Task: estimate the HSE06 on r²SCAN geometries result for an In atom (bonded to 5 O; 3.59 Å from the defect) at an O vacancy holding one H (charge -1; as H on metal; the missing O was bonded to 2 In, 1 Ga and 1 Zn; nearest metals Ga at 1.8 Å, Zn at 1.9 Å, In at 2.3 Å, In at 3.5 Å and In at 3.6 Å) in amorphous phase of InGaZnO4 (270 K/ps quench) (remark: such values missed their lab check, which had only other elements; a learned potential made the glass; metals trap two of the electrons, and in HSE06 such forms are almost never as stable as charge +1; includes a lasting rearrangement of the glass).
Answer: C_Q (e²qQ/h) of ¹¹⁵In -148 MHz